DFT results

Ca3Nb2O8 (#12)
functional: r2SCAN
remark: without LO-TO splitting
maximum zone-center phonon frequency (no LO-TO splitting): 887 cm^-1

In4GaP3Sb2 (#44)
functional: r2SCAN
remark: without LO-TO splitting
maximum zone-center phonon frequency (no LO-TO splitting): 314 cm^-1

CsAt (#221)
functional: SCAN+rVV10
cell volume per atom: 50.3 Å³/atom

Ga2NP (#160), +3% biaxial strain in the (0001) plane, other dimensions held
functional: PBEsol
calculated band-gap energy: 0.00 eV